DFT results

[PBEsol] perovskite SrTiO3 with 1 Mg and 2 Nb both substituting for Ti per 4 formula units, lowest-energy config. found, stress = 0, SG P1, pseudocubic a ≤ b ≤ c (remark: not checked against measurements; functionals disagree on how polar it is; the cell is polar, so this may be a frozen ferroelectric's response; omits the quantum motion that keeps real SrTiO3 non-polar; includes local shifts around the defects): ionic polarization P_ion (nominal charges) = 11.1 μC/cm²
[LDA] rutile TiO2 with 1 La for Ti and 1 F for O in 8 formula units, lowest arrangement found, stress-free, space group P1, the ideal rutile cell's axes a ≤ b (remark: not checked against measurements; the rutile cell is partly reconstructed; the cell is polar, so this may be a frozen ferroelectric's response; undoped rutile TiO2 comes out much too soft; includes local shifts around the defects): ionic polarization P_ion (nominal charges) = 4.8 μC/cm²
[PBEsol] La/Al co-doped SrTiO3 perovskite (1 La replacing Sr and 1 Al replacing Ti per 4 f.u.), (001) thin film with +2% in-plane biaxial strain, most stable arrangement tested, P1 phase, a ≤ b in pseudocubic notation (remark: not checked against measurements; functionals disagree on how polar it is; for one orientation of the dopants; the cell is polar, so this may be a frozen ferroelectric's response; omits the quantum motion that keeps real SrTiO3 non-polar; includes local shifts around the defects): ionic polarization P_ion (nominal charges) = 11.4 μC/cm²
[LDA] Sr-site-substituted SrTiO3 in the perovskite structure (3 Ba per 4 f.u.), lowest arrangement found, (001) film clamped to the lattice of SrMoO3, space group Pm, pseudocubic axes a ≤ b (remark: not checked against measurements; for one orientation of the dopants; the cell is polar, so this may be a frozen ferroelectric's response; omits the quantum motion that keeps real SrTiO3 non-polar; includes local shifts around the defects): ionic polarization P_ion (nominal charges) = 15.0 μC/cm²
[PBEsol] Te-doped rutile TiO2 (3 Te replacing Ti in 8 formula units), one quasi-random supercell, fully relaxed lattice, C2 symmetry, parent rutile axes a ≤ b (remark: not checked against measurements; the cell is polar, so this may be a frozen ferroelectric's response; undoped rutile TiO2 comes out much too soft; includes local shifts around the defects): ionic polarization P_ion (nominal charges) = 26.9 μC/cm²
[r2SCAN+rVV10] (111) SrTiO3/BaTiO3 perovskite SL, alternating slabs of 1 and 3 cation planes, no applied stress, R3m, pseudocubic basis (a ≤ b ≤ c) (remark: not checked against measurements; the cell is polar, so this may be a frozen ferroelectric's response; omits the quantum motion that keeps real SrTiO3 non-polar): ionic polarization P_ion (nominal charges) = 21.0 μC/cm²
[LDA] layered Ruddlesden-Popper perovskite Sr5Ti4O13, (001) film, +0.5% epitaxial strain, C2/c phase, ideal RP cell axes, a ≤ b (remark: not checked against measurements; functionals disagree on whether it's polar): ionic polarization P_ion (nominal charges) = 0.0 μC/cm²
[PBEsol] rutile TiO2 with 2 Sc for Ti and 2 F for O in 8 formula units, lowest arrangement found, stress-free, space group P1, the ideal rutile cell's axes a ≤ b (remark: not checked against measurements; the cell is polar, so this may be a frozen ferroelectric's response; undoped rutile TiO2 comes out much too soft; includes local shifts around the defects): ionic polarization P_ion (nominal charges) = 17.0 μC/cm²
[PBEsol] CaTiO3 crystallized in a perovskite lattice, epitaxial (001) film, misfit strain -3%, Pm symmetry, a ≤ b in pseudocubic notation (remark: not checked against measurements; the cell is polar, so this may be a frozen ferroelectric's response): ionic polarization P_ion (nominal charges) = 21.5 μC/cm²
[r2SCAN+rVV10] Sr-site-substituted SrTiO3 in the perovskite structure (3 Ba per 4 f.u.), lowest arrangement found, (001) film at -3% biaxial strain, space group P4mm, pseudocubic axes a ≤ b (remark: not checked against measurements; for one orientation of the dopants; the cell is polar, so this may be a frozen ferroelectric's response; omits the quantum motion that keeps real SrTiO3 non-polar; includes local shifts around the defects): ionic polarization P_ion (nominal charges) = 31.4 μC/cm²
[PBEsol] KNbO3 crystallized in a perovskite lattice, fully optimized at 0 GPa, space group R3m, pseudocubic axes chosen so that a ≤ b ≤ c (remark: not checked against measurements; the cell is polar, so this may be a frozen ferroelectric's response; one mode may be slightly unstable): ionic polarization P_ion (nominal charges) = 24.9 μC/cm²
[PBEsol] rutile TiO2 with 1 Y for Ti and 1 V for Ti in 8 formula units, lowest arrangement found, stress-free, space group Cm, the ideal rutile cell's axes a ≤ b (remark: not checked against measurements; functionals give different forms of the rutile cell; the cell is polar, so this may be a frozen ferroelectric's response; undoped rutile TiO2 comes out much too soft; includes local shifts around the defects): ionic polarization P_ion (nominal charges) = 10.9 μC/cm²
[r2SCAN+rVV10] Y/Al co-doped SrTiO3 perovskite (2 Y replacing Sr and 2 Al replacing Ti per 8 f.u.), one SQS supercell relaxed to zero stress, P1 symmetry, pseudocubic a ≤ b ≤ c (remark: not checked against measurements; the cell is polar, so this may be a frozen ferroelectric's response; omits the quantum motion that keeps real SrTiO3 non-polar; includes local shifts around the defects): ionic polarization P_ion (nominal charges) = 12.1 μC/cm²
[LDA] rutile TiO2 with 1 Y for Ti and 1 Ta for Ti in 8 formula units, lowest arrangement found, stress-free, space group Cm, the ideal rutile cell's axes a ≤ b (remark: not checked against measurements; the cell is polar, so this may be a frozen ferroelectric's response; undoped rutile TiO2 comes out much too soft; includes local shifts around the defects): ionic polarization P_ion (nominal charges) = 3.2 μC/cm²
[r2SCAN+rVV10] Y-substituted perovskite SrTiO3 (1 Y_Ti + 1 H_i per 4 f.u.), lowest-energy config. found, stress = 0, SG P1, pseudocubic a ≤ b ≤ c (remark: not checked against measurements; the cell is polar, so this may be a frozen ferroelectric's response; omits the quantum motion that keeps real SrTiO3 non-polar; includes local shifts around the defects): ionic polarization P_ion (nominal charges) = 15.4 μC/cm²
[LDA] rutile modification of TiO2, (110) film strained 50% of the way to the lattice of IrO2, space group Cmm2, the ideal rutile cell's axes a ≤ b (remark: not checked against measurements; the cell is polar, so this may be a frozen ferroelectric's response; undoped rutile TiO2 comes out much too soft): ionic polarization P_ion (nominal charges) = 21.1 μC/cm²